Calculated properties

With DFT (r2SCAN), we obtain for BGa2InP4 (Pm) a ρ_calc of 4.239 g cm⁻³, a ⟨dNN⟩ of 2.203 Å, a lattice constant a of 5.418 Å, a b lattice parameter of 3.734 Å, a length of lattice vector c of 7.531 Å and a cell angle beta (conventional cell) of 90.10 degrees.
With HISS, we obtain for Va_Sn^× (site 2 of 3) in AuBa2Pd3Sn4 (P-4m2) (30-atom supercell) a D(E) averaged from about 0.4 eV below to about 0.4 eV above EF of 0.447 states/eV per atom.
Calculations on Si_Ge^× in GeSi2Sn (I2_12_12_1) (32-atom supercell) with hybrid DFT (HSE06) yield a computed largest gap near EF of 0.788 eV and a computed gap between the highest occupied and lowest unoccupied levels of 0.788 eV.
Calculations on D019 Ir3W (P6_3/mmc) with DFT (r2SCAN) yield a bulk modulus of 381 GPa.
With DFT (r2SCAN), we obtain for La_i^× in Au4Ga3InLa2 (P-4m2) (30-atom supercell) a maximum host-atom displacement of 2.271 Å.
Calculations on La_Ir^× (site 3 of 3) in Ge3Ir4La2Rh (P-4m2) (30-atom simulation cell, with respect to the elemental phases) with hybrid DFT (HSE06) (remark: doubtful: it includes the strain energy of another functional's geometry) yield an E_form of 1.64 eV.
Calculations on GaInSe2 (P3m1) with DFT (r2SCAN) yield a computed E_gap of 0.90 eV.
With vdW-DF-C09, we obtain for InZnZr4 (C2/m) a D(E) averaged from about 0.2 eV below to about 0.2 eV above EF of 0.897 states/eV per atom.
With PET-OMat-S (machine-learned potential), we obtain for BeHg2Te3 (P3m1) a bulk modulus of 38 GPa.
Calculations on Hf2S3Se3Zr (P31m) with DD-RSH-CAM yield a computed largest gap near EF of 1.449 eV and a computed gap between the highest occupied and lowest unoccupied levels of 1.449 eV.
With DFT-PBEsol, we obtain for the Fe2V3 (1 1 0) surface (P4/mmm) (6.1 Å thick film) a D(E) averaged from about 0.2 eV below to about 0.2 eV above EF of 1.057 states/eV per atom, a spin polarization ratio near the Fermi energy of 1.42 % and a highest spin magnetic moment among all atomic sites of 0.453 μB.
With rev-vdW-DF2, we obtain for B_i^× in RhScZn4 (F-43m) (24-atom simulation cell, with respect to the elemental phases) (remark: doubtful: it includes the strain energy of another functional's geometry) an E_form of 2.75 eV.
Calculations on the (110) surface of V3S4 (C2/m) (6.1 Å film) with PBEsol+SOC (remark: not the ground state) yield a D(E) averaged from about 0.2 eV below to about 0.2 eV above EF of 0.622 states/eV per atom, a highest spin magnetic moment among all atomic sites of 1.207 μB and a magnitude of the largest atomic orbital magnetic moment of 0.015 μB.
Calculations on Cu_Mg in Al3MgRu2 (P4/mmm) (1 out of 9) with optB88-vdW (remark: doubtful) yield a D(E) averaged from about 0.4 eV below to about 0.4 eV above EF of 0.289 states/eV per atom.
With vdW-DF-cx, we obtain for the (100) surface of Mg2Cd3S3Se2 (Imm2) (8.3 Å film) (remark: doubtful: it includes the strain energy of another functional's geometry) a surface energy γ of 0.55 J/m^2.
Calculations on Ge8SSe6Te (P1) with optB88-vdW yield a computed gap between the highest occupied and lowest unoccupied levels of 0.184 eV and a computed largest gap near EF of 0.204 eV.
Calculations on the (100) surface of ZrIr2In (I4/mmm) (8.6 Å film) with DFT (r2SCAN) yield a D(E) averaged from about 0.2 eV below to about 0.2 eV above EF of 0.450 states/eV per atom.
With PET-OMat-S (machine-learned potential), we obtain for Co5Ni2Rh (Pmmn) a wavenumber of the lowest-lying optical phonon at the Brillouin zone centre (negative if imaginary) of 86.12 1/cm.
With DFT (r2SCAN), we obtain for quadruple perovskite Al4Mn3O12Y (remark: not the ground state) a formation enthalpy of -2.94 eV atom⁻¹.
Calculations on Cs_i^× in cesium chlorostannate (P-3m1) (27-atom supercell) with vdW-DF2 (remark: doubtful: the moment doesn't fit the electron count, so bands are partly filled on this k-mesh) yield a net spin magnetisation per cell of 0.893 μB and a highest spin magnetic moment among all atomic sites of 0.267 μB.
With DFT (r2SCAN), we obtain for Cd3SSe3Zn (P3m1) a lattice constant a of 4.192 Å and a length of lattice vector c of 13.90 Å.
With DFT (LDA), we obtain for the Pd2Sr2Zn3 (0 1 0) surface (C2/m) (10.3 Å thick film) a D(E) averaged from about 0.2 eV below to about 0.2 eV above EF of 0.422 states/eV per atom.
With DFT (r2SCAN), we obtain for the Al5P4Sb (1 0 0) surface (I-4) (17.7 Å thick film) a surface energy γ of 1.47 J/m^2.
With hybrid DFT (HSE06), we obtain for the FeZr3 (1 1 0) surface (P4/mmm) (9.0 Å thick film) (remark: doubtful) an electron work function of 3.97 eV.
With hybrid DFT (HSE06), we obtain for the CaSi2SrZn2 (11-20) surface (P-3m1) (10.5 Å thick film) a computed E_gap of 0.29 eV.
Calculations on H_i^× in CrFeGaMn (F-43m) (32-atom supercell) with DFT-PBEsol yield a maximum host-atom displacement of 0.242 Å.
Calculations on Mn3Ru3V2 (R3m) with DFT (LDA) (remark: doubtful) yield a D(E) averaged from about 0.4 eV below to about 0.4 eV above EF of 0.932 states/eV per atom, a spin polarization ratio near the Fermi energy of 47.90 % and a highest spin magnetic moment among all atomic sites of 3.221 μB.
With MACE-MPA-0 (machine-learned potential), we obtain for Ga2In3PSb4 (R3m) a wavenumber of the lowest-lying optical phonon at the Brillouin zone centre (negative if imaginary) of 27.88 1/cm.
Calculations on the Ag2AlBO4 (1 0 0) surface (I-4) (9.6 Å thick film) with DFT (r2SCAN) yield a computed E_gap of 1.34 eV.
Calculations on the (110) surface of Y5Ir4Ni (P4/mmm) (4.7 Å film) with r2SCAN+rVV10 yield an electron work function of 3.26 eV.
Calculations on a sheet of Mo2SSe2Te (C2/m) (2 layers) with HSEsol yield an electron affinity χ of 4.49 eV.
Calculations on a (0001) surface slab of BaPb3 (~14 Å thick, outermost Pb replaced by Sb) with hybrid DFT (HSE06) yield an electron work function of 3.42 eV.